{"formula": "Li2MgSiO4", "sg": "Pc", "xc": "DFT (PBE)", "total magnetic moment per atom [μB/atom]": 0.00}
{"formula": "FeOsO₄", "sg": "P2/c, #13", "xc": "r2SCAN+U", "crystal density [g/cm³]": 8.16, "E_compound − E_competing phases [meV atom⁻¹]": 12}
{"formula": "Lu2Ni4InBi", "sg": "P4/mmm", "xc": "DFT (r2SCAN)", "total magnetic moment per atom [μB/atom]": 0.00}
{"formula": "CaNbF₇", "sg": "Imma, #74", "xc": "hybrid DFT (HSE06)", "enthalpy of formation [eV/atom]": -3.52}
{"formula": "RbKCrO₄", "sg": "P3m1, #156", "xc": "hybrid DFT (HSE06)", "theoretical direct band gap [eV]": 4.61}
{"formula": "Hf₉S", "sg": "P-6m2, #187", "case": "compare: mixture", "xc": "PBEsol against the same mixture", "PBEsol energy relative to the mixture of competing phases [meV atom⁻¹]": 24}
{"formula": "AgCuO₂", "sg": "C2/m, #12", "xc": "DFT (PBE)", "theoretical band gap Eg [eV]": 0.00}
{"formula": "WIr₂", "sg": "Cmcm, #63", "xc": "DFT (r2SCAN)", "total magnetic moment per atom [μB/atom]": 0.00}
{"formula": "CrAsO4", "sg": "Pnma", "xc": "r2SCAN+U", "remark": "the magnetic order is undecided", "largest atom-resolved magnetic moment [μB]": 2.41, "μ_0M_s [T]": 0.52, "energy of the lowest non-ferromagnetic order relative to the ferromagnetic state [meV per magnetic atom]": 0.0}
{"formula": "LiReO4", "sg": "P63mc", "xc": "hybrid DFT (HSE06)", "theoretical band gap Eg [eV]": 5.98}
{"formula": "CaI₂", "sg": "P-3m1, #164", "xc": "DFT (PBE)", "theoretical direct band gap [eV]": 4.34}
{"formula": "Zr₄CdIn₂", "sg": "Cmmm, #65", "xc": "DFT (r2SCAN)", "enthalpy of formation [eV/atom]": -0.31}
{"formula": "H₂S₂", "sg": "P2₁, #4", "xc": "r2SCAN+D4", "total magnetic moment per atom [μB/atom]": 0.00}
{"formula": "Na₃Bi", "sg": "Fm-3m, #225", "xc": "DFT (r2SCAN)", "crystal density [g/cm³]": 4.20, "E_compound − E_competing phases [meV atom⁻¹]": 18, "cohesive energy [eV/atom]": 1.87, "lab value": "Na3Bi (hexagonal, P63/mmc): density 3.7 g/cm³ (calculated density)"}
{"formula": "BaHf₂O₅", "sg": "I4/mcm, #140", "xc": "DD-r2SCANH with spin-orbit coupling", "theoretical band gap Eg [eV]": 4.96}
{"formula": "TaS₂", "sg": "P6₃/mmc, #194", "case": "spin polarisation off", "xc": "DFT (PBE)", "theoretical band gap Eg [eV]": 0.00}